When MoNi<sub>7</sub> (Fm-3m) (-1.5% biaxial strain in the (001) plane) is calculated with PBEsol, the theoretical band gap is 0.00 eV.
When TaTiPt<sub>2</sub> (P4/mmm) is calculated with LAK (remark: doubtful: it includes the strain energy of another functional's geometry), the formation enthalpy is -0.69 eV/atom.
We ran HSEsol on cassiterite (SnO<sub>2</sub>) (-0.75% biaxial strain in the (100) plane) and found that its theoretical band gap is 2.88 eV. When SnO2 (P42/mnm) is measured, the band gap is 3.5 eV (n-type electrode).
We ran HSE06 on PbTa7O9 (P4/mmm) and found that its formation enthalpy is -2.08 eV/atom.
We ran PBEsol on TaZr2Ru4Ge2Si2 (Immm) and found that its density of states N(E) averaged over approximately E<sub>F</sub> ± 0.4 eV is 0.565 states/eV per atom, its modulus of rigidity (Hill average) is 89.03 GPa, its Young's modulus (Voigt–Reuss–Hill average) is 233.7 GPa, its isotropic Poisson ratio (VRH) is 0.312, its polycrystalline longitudinal sound velocity is 5.868 km s⁻¹ and its transverse wave speed c<sub>T</sub> in a polycrystalline solid is 3.064 km s⁻¹.
We ran PBEsol on Rb3SbSeTe3 (R3m) (remark: without LO-TO splitting) and found that its highest-frequency Γ mode without LO–TO splitting is 232 cm^-1.
When Sr<sub>3</sub>As<sub>2</sub> (Immm) is calculated with PBEsol, the atomic volume is 39.0 Å^3/atom.
We ran PBEsol on SrY<sub>4</sub>Ag<sub>5</sub> (P4/mmm) (remark: without LO-TO splitting) and found that its highest-frequency Γ mode without LO–TO splitting is 154 cm^-1.
We ran r²SCAN on Rb<sub>2</sub>SiH<sub>6</sub> (Fm-3m) and found that its directionally averaged hole effective mass (harmonic mean) is 1.462 mₑ.
When Au<sub>2</sub>GaSb<sub>2</sub> (Cmc2<sub>1</sub>) is calculated with PBEsol, the Debye characteristic temperature from elastic data is 161.5 K.
When LaPdSb<sub>2</sub> (P4/nmm) (on the lattice of UPdSb2) is calculated with PBEsol, the average nearest-neighbor distance ⟨d<sub>NN</sub>⟩ is 2.880 Å and the mean bond length between the La site and its 12 nearest neighbours is 3.174 Å.
We ran HSEsol on TaMo<sub>2</sub>Ni (R-3m) and found that its density of states N(E) averaged over approximately E<sub>F</sub> ± 0.2 eV is 0.624 states/eV per atom and its Fermi velocity averaged over the Fermi surface is 4.959 10⁵ m/s.